La2ZnSnBi3 [P-4m2] / r2SCAN+rVV10 / size of the Zn NMR quadrupolar coupling CQ 3.66 MHz / maximum zinc nuclear quadrupole resonance (NQR) frequency 1.10 MHz / EFG Vzz (Sn) -32.4 ×10²¹ V/m² / Sn-site field-gradient asymmetry parameter 0.00
Sr2Cu2Zn3 [C2/m] / r²SCAN / size of the Cu NMR quadrupolar coupling CQ 26.5 MHz / maximum copper nuclear quadrupole resonance (NQR) frequency 13.4 MHz
BaZnSb2 [Pnma] / r2SCAN+rVV10 / size of the Zn NMR quadrupolar coupling CQ 3.52 MHz / maximum zinc nuclear quadrupole resonance (NQR) frequency 0.980 MHz
KNbB2O6 [Pmn21] / r²SCAN / size of the Nb NMR quadrupolar coupling CQ 13.1 MHz / maximum niobium nuclear quadrupole resonance (NQR) frequency 2.06 MHz / EFG Vzz (B) 2.63 ×10²¹ V/m² / B-site field-gradient asymmetry parameter 0.25 / size of the B NMR quadrupolar coupling CQ 2.58 MHz / maximum boron nuclear quadrupole resonance (NQR) frequency 1.30 MHz
SrCoN [P42/mmc] / r²SCAN / size of the Co NMR quadrupolar coupling CQ 31.9 MHz / maximum cobalt nuclear quadrupole resonance (NQR) frequency 6.72 MHz / EFG Vzz (N) -1.66 ×10²¹ V/m² / N-site field-gradient asymmetry parameter 0.88 / size of the N NMR quadrupolar coupling CQ 0.819 MHz / maximum nitrogen nuclear quadrupole resonance (NQR) frequency 0.794 MHz
CaLaY2 [P4mm] / r²SCAN / size of the La NMR quadrupolar coupling CQ 12.2 MHz / maximum lanthanum nuclear quadrupole resonance (NQR) frequency 2.62 MHz
V6ZnAl [Amm2] / r²SCAN / size of the Al NMR quadrupolar coupling CQ 1.20 MHz / maximum aluminum nuclear quadrupole resonance (NQR) frequency 0.358 MHz
SrCu2AgSb2 [P-3m1] / r²SCAN / size of the Cu NMR quadrupolar coupling CQ 1.16 MHz / maximum copper nuclear quadrupole resonance (NQR) frequency 0.579 MHz / EFG Vzz (Ag) 2.46 ×10²¹ V/m² / Ag-site field-gradient asymmetry parameter 0.00 / EFG Vzz (Sb) -6.43 ×10²¹ V/m² / Sb-site field-gradient asymmetry parameter 0.00
La3PdZn2 [P4/mmm] / r²SCAN / size of the Zn NMR quadrupolar coupling CQ 2.46 MHz / maximum zinc nuclear quadrupole resonance (NQR) frequency 0.738 MHz
Ba2ZnHfS5 [Cmc21] / r2SCAN+rVV10 / size of the Hf NMR quadrupolar coupling CQ 1391 MHz / maximum hafnium nuclear quadrupole resonance (NQR) frequency 288 MHz
RbKSn2Bi2 [P3m1] / r2SCAN+rVV10 / size of the K NMR quadrupolar coupling CQ 0.759 MHz / maximum potassium nuclear quadrupole resonance (NQR) frequency 0.379 MHz
Ca2Pt3AlGe4 [P-4m2] / r²SCAN / size of the Al NMR quadrupolar coupling CQ 4.84 MHz / maximum aluminum nuclear quadrupole resonance (NQR) frequency 1.45 MHz
BaSr7Cu2Co6O24 [Amm2] / r2SCAN+U / size of the Cu NMR quadrupolar coupling CQ 13.4 MHz / maximum copper nuclear quadrupole resonance (NQR) frequency 6.71 MHz
K3SmGa3B12S12I [P6322] / r²SCAN / size of the Ga NMR quadrupolar coupling CQ 24.3 MHz / maximum gallium nuclear quadrupole resonance (NQR) frequency 13.2 MHz / EFG Vzz (I) 0.91 ×10²¹ V/m² / I-site field-gradient asymmetry parameter 0.00 / size of the I NMR quadrupolar coupling CQ 15.2 MHz / maximum iodine nuclear quadrupole resonance (NQR) frequency 4.56 MHz
CdCl2-type NiCl2 [R-3m] / r2SCAN+U+rVV10 / size of the Cl NMR quadrupolar coupling CQ 6.14 MHz / maximum chlorine nuclear quadrupole resonance (NQR) frequency 3.07 MHz
ZnIn3Ga3Ge2 [P-62m] / r²SCAN / size of the In NMR quadrupolar coupling CQ 53.2 MHz / maximum indium nuclear quadrupole resonance (NQR) frequency 8.38 MHz / EFG Vzz (Ga) -0.47 ×10²¹ V/m² / Ga-site field-gradient asymmetry parameter 0.92 / size of the Ga NMR quadrupolar coupling CQ 1.95 MHz / maximum gallium nuclear quadrupole resonance (NQR) frequency 1.10 MHz
(SCl3)(ICl4) [P21/c] / r2SCAN+rVV10 / size of the I NMR quadrupolar coupling CQ 2933 MHz / maximum iodine nuclear quadrupole resonance (NQR) frequency 880 MHz
ScZrAl2 [P4/mmm] / r²SCAN / size of the Zr NMR quadrupolar coupling CQ 14.6 MHz / maximum zirconium nuclear quadrupole resonance (NQR) frequency 4.37 MHz / EFG Vzz (Al) -2.55 ×10²¹ V/m² / Al-site field-gradient asymmetry parameter 0.00 / size of the Al NMR quadrupolar coupling CQ 9.03 MHz / maximum aluminum nuclear quadrupole resonance (NQR) frequency 2.71 MHz
KNa(SH)2 [C2/m] / r2SCAN+rVV10 / size of the Na NMR quadrupolar coupling CQ 1.09 MHz / maximum sodium nuclear quadrupole resonance (NQR) frequency 0.550 MHz / EFG Vzz (H) 2.16 ×10²¹ V/m² / H-site field-gradient asymmetry parameter 0.01 / size of the H NMR quadrupolar coupling CQ 0.149 MHz / maximum hydrogen nuclear quadrupole resonance (NQR) frequency 0.112 MHz
Na3VO3Se [R3c] / r²SCAN / size of the V NMR quadrupolar coupling CQ 8.22 MHz / maximum vanadium nuclear quadrupole resonance (NQR) frequency 1.76 MHz / EFG Vzz (O) -1.61 ×10²¹ V/m² / O-site field-gradient asymmetry parameter 0.96 / size of the O NMR quadrupolar coupling CQ 0.997 MHz / maximum oxygen nuclear quadrupole resonance (NQR) frequency 0.266 MHz
Hf5ZnSb3 [P63/mcm] / r²SCAN / size of the Sb NMR quadrupolar coupling CQ 51.2 MHz / maximum antimony nuclear quadrupole resonance (NQR) frequency 14.6 MHz
NiRuGe4 [I4/mcm] / r²SCAN / size of the Ru NMR quadrupolar coupling CQ 11.1 MHz / maximum ruthenium nuclear quadrupole resonance (NQR) frequency 3.32 MHz / EFG Vzz (Ge) 5.69 ×10²¹ V/m² / Ge-site field-gradient asymmetry parameter 0.59 / size of the Ge NMR quadrupolar coupling CQ 27.0 MHz / maximum germanium nuclear quadrupole resonance (NQR) frequency 4.36 MHz
zircon-type TbVO4 / r²SCAN / size of the O NMR quadrupolar coupling CQ 1.20 MHz / maximum oxygen nuclear quadrupole resonance (NQR) frequency 0.334 MHz
SrCaMgBi2 [Cmc21] / r2SCAN+rVV10 / size of the Ca NMR quadrupolar coupling CQ 1.22 MHz / maximum calcium nuclear quadrupole resonance (NQR) frequency 0.261 MHz / EFG Vzz (Mg) 0.92 ×10²¹ V/m² / Mg-site field-gradient asymmetry parameter 0.63 / size of the Mg NMR quadrupolar coupling CQ 4.42 MHz / maximum magnesium nuclear quadrupole resonance (NQR) frequency 1.24 MHz
SrCoAs2O7 [P21/c] / r2SCAN+U / size of the Co NMR quadrupolar coupling CQ 85.7 MHz / maximum cobalt nuclear quadrupole resonance (NQR) frequency 16.9 MHz
Pt5GeSb [P4/mmm] / r²SCAN / size of the Sb NMR quadrupolar coupling CQ 45.4 MHz / maximum antimony nuclear quadrupole resonance (NQR) frequency 13.6 MHz
CsMgCl3·6H2O [C2/c] / r²SCAN / size of the Mg NMR quadrupolar coupling CQ 1.65 MHz / maximum magnesium nuclear quadrupole resonance (NQR) frequency 0.451 MHz
Ca4ScNb3N8 [R-3m] / r²SCAN / size of the Nb NMR quadrupolar coupling CQ 24.8 MHz / maximum niobium nuclear quadrupole resonance (NQR) frequency 4.13 MHz
Sr2Au5Ge [I4mm] / r²SCAN / size of the Ge NMR quadrupolar coupling CQ 7.26 MHz / maximum germanium nuclear quadrupole resonance (NQR) frequency 1.21 MHz
Pd8Ga2Al [Immm] / r²SCAN / size of the Al NMR quadrupolar coupling CQ 2.69 MHz / maximum aluminum nuclear quadrupole resonance (NQR) frequency 0.789 MHz
GdAlO3 [Imma] / r²SCAN / size of the Al NMR quadrupolar coupling CQ 0.973 MHz / maximum aluminum nuclear quadrupole resonance (NQR) frequency 0.281 MHz
V2O2IBr [Pmm2] / r2SCAN+U+rVV10 / size of the Br NMR quadrupolar coupling CQ 102 MHz / maximum bromine nuclear quadrupole resonance (NQR) frequency 50.9 MHz